Computed values

Ge on In's site with added H near the interface of amorphous Al2O3 on bixbyite In2O3(001), 3.7 Å into the bixbyite In2O3 from interface 1; DFT (r2SCAN) (remark: one site in one model; not checked against measurements); binding energy (positive if bound) relative to interstitial H 7.3 Å into the bixbyite In2O3 (Fermi level at the VBM of bixbyite In2O3) -0.36 eV; binding energy (positive if bound) relative to interstitial H 7.3 Å into the bixbyite In2O3 (Fermi level at mid-gap of bixbyite In2O3) -0.36 eV; binding energy (positive if bound) relative to interstitial H 7.3 Å into the bixbyite In2O3 (Fermi level at the CBM of bixbyite In2O3) -0.36 eV